Calculated properties

1. monoclinic ZrO2, Al–N complex (Al_Zr–N_O), charge +1, spin 1/2, on the O site with 3 Zr at a mean 2.09 Å, about C1 symmetry, nucleus: Zr with 7 O at 2.01 to 2.37 Å, 2.97 Å from the atom with the most spin: DD-PBE0 on HSE06 geometries (remark: this charge is never the stable one; the isotropic part lacks core polarization) ⁹¹Zr anisotropic hyperfine coupling constant b (A∥ = a + 2b) -1.78 MHz
2. Al7BN8 [Cm], interstitial Si, an ordered alloy, in the growth that favours it most, with chemical potentials relative to the elements of 0 eV for Si: r²SCAN with HSE06 band edges (remark: a lower state may be missing; an unsure finite-size correction; not checked against measurements) E_f(q = +3, E_F = E_VBM) -4.68 eV
3. AlN(10-10), with one OH on each top Al and one H on each top N, band of the N-H stretch of weakly hydrogen-bonded NH bonded to three Al (one mode per cell) at the reacting site before the step O-H* + HfCl4 → O-HfCl3* + HCl, 0.9 nm² cell: r²SCAN+rVV10 (remark: rough for a hydrogen-bonded group) Morse-estimated fundamental ν_01 3171 1/cm
4. 4H-SiC [P6_3mc], Ga–F complex (Ga_Si–F_i), 4H polytype, charge -1, spin 1/2, on the hexagonal site of Si, about C1 symmetry, nucleus: Ga with 3 C at 1.93 to 2.00 Å and 1 F at 1.95 Å, part of the defect, 2.51 Å from the atom with the most spin: r²SCAN on HSE06 geometries (remark: this charge is never the stable one; the isotropic part lacks core polarization; in a test radical the isotropic part was over 25% off the all-electron value) isotropic hyperfine parameter a(⁶⁹Ga) -78.3 MHz, ⁶⁹Ga anisotropic hyperfine parameter b (A∥ = a + 2b) 16.5 MHz
5. ordered Hf0.5Zr0.5O2 [Pc], Al–W complex (Al_Zr–W_Hf), polar orthorhombic phase, Hf and Zr in alternate (001) planes, charge +2, spin 1/2, about C1 symmetry, nucleus: O with 1 Al at 1.93 Å, 1 Hf at 2.28 Å and 1 Zr at 2.53 Å, with the most spin: DFT-HSE06 p-orbital spin population in the atom's PAW sphere 0.630 electrons
6. amorphous gallium-zinc oxide (1:1 Ga:Zn), O atom (bonded to 3 Ga at 1.87 to 1.95 Å), defect-free, quenched sample 5: HSE06 on r²SCAN geometries (remark: such values missed their lab check; a learned potential made the glass) ¹⁷O quadrupole coupling constant (C_Q) 5.87 MHz
7. α-cristobalite SiO2(101) slab bearing 4.9 single silanols (≡Si-OH) per square nanometer of surface, band of the Si-O stretch of OH bonded to Si (mixed with the motion of the slab's own bonds; the lower in wavenumber of 2 such; one mode per cell) at the reacting site before the step O-HfCl3* + H2O2 → O-HfCl2(OOH)* + HCl (earlier: HfCl4 binds at O-H and loses Cl as HCl), 1.6 nm² cell: DFT-PBEsol (remark: such values missed their lab check in r2SCAN+rVV10) harmonic frequency 909 1/cm
8. SnO2(110) (rutile), hydroxylated, with 4.7 terminal OH/nm² and 4.7 bridging OH/nm², C atom (in C2F3O2; bonded to 2 O and C) of the adsorbed product of the step OH* + CF3COOH → O2CCF3* + H2O, coverage 0.78 per nm²: r²SCAN on r²SCAN+rVV10 geometries (remark: the product may have lower forms; less sure, as electrons probably drifted into a level that the hole pulls down) Bader charge of C with the core hole (hole charge included) 0.60 e, number of electrons gained by the adsorbate on core-hole formation from Bader analysis, which overestimates the charge transfer 0.24
9. cubic In2O3, Gd-for-In substitution (Gd_In), C2-symmetric In site, neutral, 1e20 defects/cm³, 300 K, relaxation-time approximation: HSE06 (partly with r²SCAN force constants) + T-matrix and Boltzmann transport (remark: the same calculation in r2SCAN missed its lab check) cut-off frequency below which phonon modes account for 50% of the lattice heat conduction 1.5 THz, phonon MFP at 50% thermal conductivity accumulation 120 nm
10. amorphous indium-zinc oxide (1:5 In:Zn), 13 non-hydroxyl O atoms (those within 4 Å of the defect) at interstitial H (charge -1; as a hydroxyl; nearest metals Zn at 2.5 Å, Zn at 2.5 Å, Zn at 2.6 Å, Zn at 2.7 Å and In at 2.9 Å): DFT-r2SCAN (remark: not checked against measurements; a learned potential made the glass; it may ionize in a larger cell; metals trap two of the electrons, and in HSE06 such forms are almost never as stable as charge +1; includes a lasting rearrangement of the glass; without the cell's charged background, about 0.2 eV higher per unit of positive charge) mean initial-state ΔE_B(O 1s) relative to the same atoms with no defect 0.03 eV
11. diamond cubic Si [Fd-3m], Au substitutional complexed with interstitial vanadium, net spin 2 μB at charge +2 and 1 μB at charge +1: HISS (remark: may be a broken-symmetry spin state; such values missed their lab check) photoluminescence linewidth at 0 K for recombination of a conduction-band electron with the defect in charge state +2 0.12 eV
12. Ru2Al3 [I4/mmm], Co-for-Al substitution (Co_Al), the lowest of the inequivalent sites: DFT-r2SCAN (remark: not checked against measurements) Co impurity formation energy, referenced to bulk Co and bulk Al 1.76 eV
13. reconstructed hydroxylated tetragonal SrTiO3(001) with SrO termination, μ2-OH bridging two Sr plus lattice OH, after adsorption of 0.8 HF/nm², 1.21 nm² cell: r²SCAN+rVV10 (remark: a rebuilt layer, which a real surface needn't reach) avg. Bader partial charge prior to modification, surface Sr binding 1 added F 1.63 e, q_Sr from Bader analysis, averaged over surface Sr with 1 bonded added F, after modification 1.65 e, mean Sr–O back-bond length before modification, for back bonds that stay intact, surface Sr bonded to 1 of the added F 2.606 Å, post-modification average Sr–O back-bond distance (unbroken bonds) at surface Sr sites with 1 added F 2.647 Å
14. wurtzite ZnO [P6_3mc], N–vacancy complex (N_O–V_Zn), charge +1, C1 symmetry: RPBE at r²SCAN's lattice (remark: the defect's name may not fit its relaxed structure) N–O bond length at the defect 1.251 Å
15. Ge (Fd-3m) with S on 1.56% of the Ge sites (6.8×10²⁰ cm⁻³), periodic array of neutral dopants, at the undoped r2SCAN lattice, no spin-orbit coupling, conduction band edge taken at L: HSE06 on r²SCAN geometries (remark: not checked against measurements; its carriers are neither clearly free nor bound; the conduction band edge is ill-defined) shift with doping of the lowest-lying state of the split conduction band minimum (CBM) -0.859 eV, lowest-sublevel spectral weight of the split conduction band minimum (CBM) 12 %, conduction band edge shift ΔE_c on doping (second-lowest split level) -0.056 eV, spectral weight of the second-lowest CBM-derived level 80 %
16. Fe_Ga point defect close to the interface of amorphous HfO2 on amorphous InGaZnO4, 2.9 Å into the amorphous InGaZnO4 from interface 1: HISS (remark: one site in one model) (+1/0) charge transition level above the a-InGaZnO4 VBM 1.45 eV
17. Mg-doped m-Hf0.25Zr0.75O2 (P21/c), 6.25 cat% Mg, with 3.12% compensating O vacancies, stress-free, one quasi-random Zr23Hf7Mg2O62 cell: DFT-PBEsol (remark: not checked against measurements) tr(ε_∞)/3 5.05
18. Ta_Hf point defect close to the interface of amorphous HfO2 on amorphous SiO2, 0.1 Å into the amorphous HfO2 from interface 2, at a site bonded to 7 O: DFT-HSE06 (remark: one site in one model) net magnetic moment (spin only) in charge state -2 1 Bohr magnetons, d(Ta–O), shortest bond of the Ta atom, q = -2 2.027 Å, IAO partial charge on Ta (charge state -2) 1.44 e, largest Hirshfeld atomic magnetic moment, on Ta, in charge state -2 0.75 Bohr magnetons
19. the aqueous cleavage of the Si-Ge bond of SiH2(GeH3)-GeH3 (a cluster model of SiGe) by HF2⁻, 6 further explicit waters, etchant at 1 mol/L, associative path: ωB97M-V/C-PCM//B3LYP-D4 (remark: this method missed its lab check; the change with temperature is unreliable; rough, as its top isn't a saddle; ωB97M-V's barriers for Ge and SiGe are far above those from measured etch rates) log10 of the per-bond transition state theory rate in s⁻¹ at 80 °C in 1 M etchant -2.1
20. V_N–F pair near the Si3N4/Al0.25Ga0.75N heterointerface on the polar faces, 1.4 Å into the Al0.25Ga0.75N from interface 1, the metal face, (0001), of Al0.25Ga0.75N against Si3N4: HISS (remark: one site in one model; not checked against measurements) E_bind of F (isolated-atom reference, positive = stable against loss of the atom), same charge +2 with and without the atom 6.47 eV, E_bind of F (isolated-atom reference, positive = stable against loss of the atom), same charge +1 with and without the atom 3.82 eV, E_bind of F (isolated-atom reference, positive = stable against loss of the atom), same charge 0 with and without the atom 4.67 eV, energy cost of removing the bound F as a free atom with the Fermi energy at the valence band edge E_v of Al0.25Ga0.75N 5.30 eV, energy released on binding a free F atom with the Fermi level in the middle of the Al0.25Ga0.75N band gap 5.16 eV, binding energy relative to an isolated F atom with the Fermi level at the conduction band minimum of Al0.25Ga0.75N (positive = bound) 4.09 eV
21. α-Al2O3 [R-3c], C on O's site next to a vacancy of O, net spin 1 μB at charge -1 and 0 μB at charge -2, in a metastable form at charge -1: DD-r²SCAN (remark: such values missed their lab check) structural relaxation energy of the q = -1 state from the atomic positions of the q = -2 state 1.40 eV, Huang–Rhys factor for lattice relaxation after the charge-state change -2 → -1, evaluated in charge state -1 22, effective phonon energy at charge -1, -1/-2 configuration coordinate 54 meV, structural relaxation energy of the q = -2 state from the atomic positions of the q = -1 state 1.48 eV, Huang–Rhys factor for lattice relaxation after the charge-state change -1 → -2, evaluated in charge state -2 22, effective phonon energy at charge -2, -1/-2 configuration coordinate 58 meV
22. a 3-atom Fe cluster on TiN(111), with a full layer of F in the places of the next N, lowest flat-lying form: r²SCAN+rVV10 (remark: an idealized termination) shortest Fe-Fe distance in the cluster 2.22 Å, shortest bond length to surface F 2.05 Å, net atomic charge summed over the cluster, Bader method 0.92 e, cluster-projected net spin moment, Hirshfeld scheme 9.0 Bohr magnetons, adhesion energy of the cluster to the support, without cluster relaxation energy (positive = attractive) 0.81 eV
23. molybdenum (100) surface, bare before adsorption, with 2.5 × 10¹⁴ Br atoms/cm² adsorbed, reaction 1/2 Br2(g) → Br(surface), 0.79 nm² cell: rev-vdW-DF2//r²SCAN+rVV10 (remark: r2SCAN+rVV10 missed its lab check; r2SCAN+rVV10's magnetism here may be an artefact) ΔE_r averaged over coverage from 0 to this value -3.04 eV, average reaction energy from 1.3 per nm² to this coverage -3.12 eV
24. IrAl [Pm-3m], Ru diffusion by exchange with a vacancy, on Ir's site, paired with a vacancy of Ir: optB86b-vdW on r²SCAN geometries (remark: not checked against measurements) impurity–vacancy binding energy (positive if attractive) -0.06 eV
25. Ni3Si [Pm-3m], L12 structure, in tension along [110], other stresses relaxed: DFT-PBEsol (remark: past the first instability in r2SCAN) true stress in tension at 5% strain 11.6 GPa, true stress in tension at 7.5% strain 14.5 GPa, true stress in tension at 8.8% strain 15.2 GPa, true stress in tension at 10% strain 15.4 GPa, true stress in tension at 11.2% strain 15.1 GPa, true stress in tension at 12.5% strain 14.4 GPa
26. elementary reaction HfCl4(ads) + SiI3(ads) → HfCl3(ads) + SiClI3(ads) on the Si-terminated (210) surface of HfSi in the b < c < a setting: harmonic transition-state theory on rev-vdW-DF2 (remark: this method missed its lab check on barriers; an adsorbate has partly split; close to its periodic image, so may depend on the cell's size; the barrier may be too low, as DFT didn't follow the whole path; a much lower path may exist) base-10 logarithm of the per-site forward rate constant in s⁻¹ at 200 °C and unit coverages -5.9, base-10 logarithm of the per-site forward rate constant in s⁻¹ at 300 °C and unit coverages -2.7, base-10 logarithm of the per-site forward rate constant in s⁻¹ at 400 °C and unit coverages -0.5
27. InSb (F-43m) with Ge on 3.12% of the In sites (4.5×10²⁰ cm⁻³), periodic array of neutral dopants, at the undoped r2SCAN+rVV10 lattice, no spin-orbit coupling: LAK on r²SCAN geometries (remark: not checked against measurements) height of the Fermi level above the conduction band bottom for rigid-band doping of the pure crystal to the same free-electron density 0.861 eV, DOS(E_F) of the pristine host under equivalent rigid-band electron doping 2.7e+21 per eV per cm³
28. gaseous InH2Cl, name: chlorodihydridoindium: binary-encounter-Bethe (BEB) theory on G0W0 levels//ωB97X-D3(BJ) (remark: not checked against measurements) electron energy E_max at peak ionization cross section 70 eV
29. rhombohedral AlF3, Se-for-F substitution (Se_F): DD-RSH-CAM (remark: the host's gap may be too wide; this method missed its lab check) charge-state transition level (+3/+1) referenced to the VBM 6.35 eV, charge-state transition level (+3/+1) under the CBM 9.18 eV, charge-state transition level (+1/0) referenced to the VBM 7.43 eV, charge-state transition level (+1/0) under the CBM 8.10 eV, charge-state transition level (0/−1) referenced to the VBM 10.06 eV, charge-state transition level (0/−1) under the CBM 5.46 eV
30. monoclinic HfO2 [P2_1/c], Ca–Si complex (Ca_Hf–Si_Hf), in its lowest form at each charge: DD-r²SCAN (remark: not checked against measurements) minimum eigenvalue of the elastic dipole tensor P(q = -2), electron chemical potential at the VBM (positive for a defect that expands the host) -6.2 eV, intermediate principal value of the force dipole tensor (elastic dipole, positive for dilation of the crystal) in the -2 charge state, E_F at the valence band top 13.9 eV, highest elastic dipole principal value for the defect with charge -2, Fermi level at the top of the valence band (expansion positive) 21.9 eV
31. amorphous-phase Ga2O3, O atom (neighbours Ga at 1.88 Å (which has 5 O), Ga at 1.89 Å (4 O), Ga at 1.95 Å (4 O); 2.91 Å from the defect) at an O vacancy (charge 0; the missing O was bonded to 3 Ga; nearest metals Ga at 2.1 Å, Ga at 2.1 Å, Ga at 2.3 Å, Ga at 3.0 Å and Ga at 3.2 Å): r²SCAN ΔSCF (remark: not checked against measurements; a learned potential made the glass) core-electron binding energy shift ΔCEBE of O 1s from the O mean in the defect-free film 0.52 eV
32. NH2/NH-terminated β-Si3N4(0001) with 6.0 NH2 nm⁻² and 6.0 NH nm⁻², C atom (in a molecule with no bond to the surface; bonded to 3 H and C; one of 3 alike) of intact adsorbed dicobalt hexacarbonyl tert-butylacetylene, coverage 0.67 per nm²: HSE06 ΔSCF on r²SCAN+rVV10 geometries (remark: its lab check passed, but had no case like this) C 1s binding energy (referenced to the vacuum level of the adsorbate-free surface, calibrated to one measured line) 289.52 eV